Compound & System & Theory & Static relative permittivity ε$_{r}$ normal to c at constant strain & Static k value along c at fixed strain \\
\hline
wurtzite Al0.83Sc0.17N with Gd on 2.08% of the cation sites & stress-free, one quasi-random Al39Sc8GdN48 cell & r2SCAN+rVV10 & 8.83 & 11.02 \\